Computed values

ZnTe in F-43m, Sr on Zn's site, in the growth that favours it most, with chemical potentials relative to the elements of -2.98 eV for Sr and 0 eV for Zn by r2SCAN+rVV10 with HSE06 band edges (remark: not converged with the cell's size; not checked against measurements) → formation energy with Fermi level at valence band top (charge 0) 1.98 eV, formation energy with Fermi level in mid gap 1.98 eV
aqueous species Fe(C7H5O2)(H2O)5²⁺, octahedral, sextet, ligand bound by 1 carboxyl O; ligand, in any protonation state: benzoate by ωB97M-V/SMD//B3LYP-D4 with no outer waters → Wiberg bond order from Fe to the ligand's carboxyl O 0.47, lowest Wiberg bond order from Fe to water 0.21, highest Wiberg bond order from Fe to water 0.27
B diffusion along the Σ7 (21-30)[0001] symmetric tilt grain boundary in hcp Ru by RPBE (remark: the same calculation in r2SCAN missed its lab check) → energy of the substitutional B above the most stable state of B there 0.67 eV, energy of the interstitial B above the most stable state of B there 0.00 eV
hydroxyl-covered wurtzite-type ZnO(0001) bearing 5.6 bridge-bonded OH groups per square nanometer, surface O atom (bonded to Zn, and to B of the adsorbate; accepting an H bond from O; 0.5 Å above the adsorbate-free surface's top heavy atom) beside intact adsorbed BCl3, coverage 0.92 per nm² by r2SCAN ΔSCF on r2SCAN+rVV10 geometries (remark: its lab check passed, but had no case like this; the slab has an unscreened polarization field; the slab's own field lowers the top's lines by roughly 0.2 eV against the substrate's; at best metastable, as a reacted form is lower; a bond of the surface opens) → core-level O 1s binding energy (from the vacuum level of the adsorbate-free surface, calibrated to one measured line) 533.65 eV, core-level O 1s binding-energy shift (relative to the substrate's own line) 0.38 eV, initial-state part of the O 1s shift (relative to the substrate's own line) -0.60 eV
4H-SiC in No. 186, Ta at the Si position, 4H polytype, charge 0, spin 1/2, on the quasi-cubic site of Si, about C1 symmetry, nucleus: Si with 4 C at 1.87 to 1.90 Å, 3.21 Å from the atom with the most spin by hybrid DFT (HSE06) (remark: not fully relaxed; the isotropic part lacks core polarization) → isotropic ²⁹Si hyperfine coupling a -66.2 MHz, axial ²⁹Si hyperfine coupling b (A∥ = a + 2b) -2.74 MHz
Si(100)-(2×1), with one H on each dimer atom, Cl atom (bonded to Mo; Cl-Mo 2.25 Å; one of 2 alike) of intact adsorbed MoOCl4, coverage 0.85 per nm² by r2SCAN ΔSCF on r2SCAN+rVV10 geometries (remark: not checked against measurements; partly dissociated, with a bond stretched by over 18%; at best metastable, as a reacted form is lower; a bond of the surface opens; less sure, as electrons probably drifted into a level that the hole pulls down) → core-level Cl 2p3/2 binding-energy shift (relative to Cl bonded to Mo in gaseous MoOCl4) -2.31 eV, final-state (screening) part of the Cl 2p3/2 shift (relative to Cl bonded to Mo in gaseous MoOCl4) -1.08 eV
amorphous oxide of In and Ga in the atomic ratio 1:5, Ga atom (bonded to 4 O; 3.63 Å from the defect) at an O vacancy (charge 0; the missing O was bonded to 1 In and 2 Ga; nearest metals Ga at 1.3 Å, Ga at 1.8 Å, In at 2.4 Å, Ga at 3.3 Å and Ga at 3.6 Å) by DFT (r2SCAN) (remark: not checked against measurements; a learned potential made the glass; with the core hole its sign may differ) → initial-state Ga 1s binding-energy shift (relative to its element's mean in the defect-free film) -0.16 eV, initial-state Ga 1s binding-energy shift (relative to the same atom without the defect) 0.13 eV
vitreous Zr2Al2O7, one N2 molecule, at one cell's lowest site, centred 1.86 Å from the nearest atom of the undisturbed glass, closest contact N to O 2.28 Å, at rest by r2SCAN+rVV10 (remark: a learned potential made the glass; for the intact gas, which may also react with the glass) → Bader charge of the molecule -0.23 e, bond length in the molecule 1.129 Å, largest displacement of an atom of the glass 0.61 Å, strain energy of the glass 0.88 eV
α-cristobalite SiO2(101) with 4.9 Cl per nm², etch step (*O)3SiCl + HCl(g) → (*O)2SiCl2 + *OH (HCl breaking the Si-O back bond), 1.63 nm² cell by transition-state theory on HSE06-D3(BJ)//r2SCAN+rVV10 (remark: r2SCAN+rVV10 missed its lab check on barriers) → log10 of the rate of crossing the barrier in s⁻¹ (from the gas at 1 Torr, per free site, 25 °C) -24.4, log10 of the rate of crossing the barrier in s⁻¹ (from the gas at 1 Torr, per free site, 250 °C) -13.1, log10 of the rate of crossing the barrier in s⁻¹ (from the gas at 1 Torr, per free site, 600 °C) -7.0, log10 of the rate constant of crossing the barrier in s⁻¹ (from the adsorbed state, 25 °C) -18.1, log10 of the rate constant of crossing the barrier in s⁻¹ (from the adsorbed state, 250 °C) -5.7
Ru72Al18O10 in amorphous form, melt-quenched, atoms at rest by LDA + Kubo-Greenwood on PBEsol geometries (remark: the same calculation in r2SCAN missed its lab check on glasses; its elements have begun to separate, so it may depend on the cell's size; a learned potential made the glass) → residual resistivity 133 μΩ cm
rhombohedral YOF in R-3m, interstitial Pd by r2SCAN with HSE06 band edges (remark: a further charge may be stable; a lower state may be missing) → lowest stable charge -2 e
(Mg, W) co-doped SrZrO3 perovskite (1 Mg and 1 W on Zr sites per 8 f.u.), lowest arrangement found, stress-free, space group P-1, pseudocubic axes a ≤ b ≤ c, single domain at 0 K and fixed strain by DFT (LDA) (remark: the same calculation in r2SCAN+rVV10 missed its lab check) → mean static permittivity 38.3, static permittivity along a 41.8, static permittivity along b 38.6, static permittivity along c 34.3
amorphous indium gallium zinc oxide with an atomic ratio of In:Ga:Zn = 1:3:6, Zn atom (bonded to 4 O; 3.63 Å from the defect) at an O vacancy (charge 0; the missing O was bonded to 4 Zn; nearest metals Zn at 1.6 Å, Zn at 1.8 Å, Zn at 1.8 Å, Zn at 2.9 Å and Zn at 3.1 Å) by DFT (r2SCAN) (remark: not checked against measurements; a learned potential made the glass; with the core hole its sign may differ) → initial-state Zn 1s binding-energy shift (relative to its element's mean in the defect-free film) -0.05 eV, initial-state Zn 1s binding-energy shift (relative to the same atom without the defect) -0.04 eV
A-La2O3, Si at the La position next to a vacant O site, charge 0, spin 1/2, on the O site with 4 La at a mean 2.39 Å, about Cs symmetry, nucleus: La with 6 O at 2.38 to 2.76 Å, with the most spin, mean of 2 alike by r2SCAN on HSE06 geometries (remark: hardly checked against measurements for such a metal; this charge is never the stable one; the orbital term is left out, and may be large; the isotropic part lacks core polarization) → isotropic ¹³⁹La hyperfine coupling a 131 MHz, axial ¹³⁹La hyperfine coupling b (A∥ = a + 2b) 16.3 MHz
an extra Co atom in amorphous SiOₓ with x = 1.5, Fermi level at mid-gap by r2SCAN+rVV10 on r2SCAN geometries (remark: not checked against measurements; the glass is a bond-switching model; no lower charge was tried) → most stable charge state 0.00 e
Si–N bond scission by NH4⁺/HF2⁻ in water for the Si(NH2)(OH)2-NHSiH3 cluster model of silicon nitride, 3 further explicit waters, etchant at 1 mol/L, its parts already together, an alternative to the lowest path found, associative path by LC-ωPBE-D3(BJ)/SMD//B3LYP-D4 (remark: this method missed its lab check; ωB97M-V's Si-N barriers are far below those from measured etch rates) → Gibbs energy barrier at 25 °C (largest rise from the reactants or any minimum reached first) 53.1 kJ/mol
monoclinic (P21/c) Hf0.5Zr0.5O2 with La on 12.5% of the cation sites, Ti on 6.25% of the cation sites and compensating vacancies on 3.12% of the O sites, stress-free, one quasi-random Hf13Zr13La4Ti2O62 cell by r2SCAN+rVV10 → mean static permittivity (at fixed strain) 21.8, lowest principal static permittivity (at fixed strain) 17.7, middle principal static permittivity (at fixed strain) 23.2, highest principal static permittivity (at fixed strain) 24.3
freestanding 1L h-BN, recoil ejection of N from the surface, kick along the outward normal to the N atom, which has 3 N-B bonds to the surface and is outermost, 4.06 nm² cell at 0 K by r2SCAN molecular dynamics (remark: from the kinematics of one elastic head-on hit from behind, so not a sputtering threshold) → minimum He ion energy to give the threshold recoil 29.3 eV, minimum Ne ion energy to give the threshold recoil 20.9 eV, minimum Ar ion energy to give the threshold recoil 26.3 eV, minimum Kr ion energy to give the threshold recoil 41.2 eV, minimum Xe ion energy to give the threshold recoil 58.1 eV, minimum electron energy to give the threshold recoil 116 keV
monoclinic HfO2 in P21/c, Lu on Hf's site next to W on Hf's site, in its lowest form at each charge by hybrid DFT (HSE06) (remark: the supercell may bias an open shell's anisotropy; not checked against measurements) → lowest principal value of the elastic dipole (positive if it expands the crystal) (charge -1, Fermi level at the valence band top) 0.1 eV, middle principal value of the elastic dipole (positive if it expands the crystal) (charge -1, Fermi level at the valence band top) 2.3 eV, highest principal value of the elastic dipole (positive if it expands the crystal) (charge -1, Fermi level at the valence band top) 6.9 eV
reaction Ti(N(CH3)2)2Cl2* + SiH3* → Ti(N(CH3)2)2Cl* + SiH3Cl* on Si/Ti-terminated C54-TiSi2(131) (axes a < b < c) by r2SCAN+rVV10//rev-vdW-DF2 (remark: this method puts whole depositions too far uphill) → reaction energy (each species adsorbed separately) 0.34 eV
amorphous oxide of Ga and Zn in the atomic ratio 5:1, O atom (bonded to 3 Ga; 3.42 Å from the defect) at an O vacancy (charge +2; the missing O was bonded to 3 Ga; nearest metals Ga at 1.6 Å, Ga at 2.2 Å, Ga at 2.6 Å, Ga at 3.3 Å and Ga at 3.4 Å) by HSE06 on r2SCAN geometries (remark: such values missed their lab check; a learned potential made the glass; includes a lasting rearrangement of the glass; the sign means little, as η is near 1) → quadrupole coupling C_Q of ¹⁷O 4.73 MHz
the first transition state in the aqueous cleavage of the Si-H bond of SiH(SiH3)2-H (a cluster model of silicon) by HF, 2 further explicit waters, etchant at 1 mol/L, associative path; at this point: Si-F forms and 2 H transfers by B3LYP-D4/C-PCM → Si-H distance (bond to the leaving group) 1.491 Å, magnitude of the imaginary frequency 82 cm-1, Si-F distance (forming bond) 1.795 Å, angle between the forming bond and the bond to the leaving group 92 degrees
Si0.5Ge0.5(100)-(2×1), with one H on each dimer atom, then modified (added O: 1.6 per nm²), recoil ejection of SiH from the surface, kick along the outward normal to the group SiH as a whole, which has 2 Si-Ge and 1 Si-O bonds to the surface and whose Si lies 1.36 Å below the highest atom, 1.22 nm² cell at 0 K, one trajectory after a recoil of 11.69 eV by r2SCAN molecular dynamics → gain in potential energy (at 73.93 fs) 8.16 eV, gain in potential energy (at 94.84 fs) 8.40 eV
zinc-blende GaP, N at the P position next to S at the P position, charge 0, spin 1/2, about Cs symmetry, nucleus: Ga with 4 P at 2.36 to 2.37 Å, 7.33 Å from the atom with the most spin by DD-PBE0 on HSE06 geometries (remark: this charge is never the stable one) → net spin on the atom (in its Voronoi cell) 0.014 electrons